Computed values

r²SCAN+rVV10 gives tetragonal BaO2 (I4/mmm) a calculated Kane energy of the transition across the least direct gap of 0.00 eV. r²SCAN+rVV10 predicts that LiIn3Br6 (Fm-3m) has a calculated Kane energy of the transition across the least direct gap of 0.00 eV. r²SCAN predicts that Ca4AsCl5 (Cmmm) has a calculated Kane energy of the transition across the least direct gap of 0.00 eV. r²SCAN gives Ba5Hf3Sb2O15 (C2/m) a calculated Kane energy of the transition across the least direct gap of 0.04 eV. r²SCAN+rVV10 predicts that KGa2I3Br4 (P1) (gap: HSE06, wavelength: 589, thickness: 500) has a calculated Kane energy of the transition across the least direct gap of 1.40 eV. r²SCAN gives BaSn2Te2S (Pm) (gap: HSE06, wavelength: 589, thickness: 500) a calculated Kane energy of the transition across the least direct gap of 0.37 eV. r²SCAN+rVV10 predicts that CsAuBr2Cl (I4/mmm) has a calculated Kane energy of the transition across the least direct gap of 3.42 eV. r²SCAN+rVV10 gives SbOF3 (P-1) a calculated Kane energy of the transition across the least direct gap of 0.00 eV. r²SCAN predicts that Rb2TiO3 (Cmcm) (gap: HSE06, wavelength: 589, thickness: 500) has a calculated Kane energy of the transition across the least direct gap of 0.53 eV. r²SCAN predicts that CaMg2N2 (P-3m1) has a calculated Kane energy of the transition across the least direct gap of 4.03 eV. r²SCAN+rVV10 predicts that demicheleite-(Cl) (BiSCl) has a calculated Kane energy of the transition across the least direct gap of 0.00 eV and a calculated height of the onset of absorption above the band gap of 0.24 eV. r²SCAN+rVV10 gives CsSnBr2Cl (P4/mmm) a calculated Kane energy of the transition across the least direct gap of 7.30 eV. r²SCAN+rVV10 gives BaTe2O6 (P312) a calculated Kane energy of the transition across the least direct gap of 1.33 eV. r²SCAN predicts that ZrTi2O6 (Pbcn) has a calculated Kane energy of the transition across the least direct gap of 0.06 eV. r²SCAN gives NbSbO4 (Pnna) a calculated Kane energy of the transition across the least direct gap of 0.01 eV. r²SCAN predicts that Na3Ga3S4 (C2/m) (gap: HSE06, wavelength: 1550, thickness: 500) has a calculated Kane energy of the transition across the least direct gap of 0.00 eV.